Computed values

pristine Pt(111), ordered monolayer of the alkyne C12H5F17 (R-C≡CH → RCC* + ½ H2, R = 1H,1H,2H,2H-perfluorodecyl), molecules packed at 3.75 per nm², 1 to a cell
functional: rev-vdW-DF2
remark: not checked against measurements
monolayer formation energy per molecule from the uncoated substrate and the vapor (negative values favorable): -1.81 eV
SAM formation energy per area vs the unfunctionalized surface and gas-phase precursor (favorable when negative): -6.8 eV/nm²
bare-substrate work function: 5.97 eV

substitutional H on an O site in amorphous indium germanium oxide (In/Ge = 5/1), site average, EF at the conduction-band edge, referenced to ½O2 and ½H2
functional: HSE06 (relaxed in HSE06)
remark: a learned potential made the glass; not checked against measurements
energy required to form the defect in charge state +1: 2.76 eV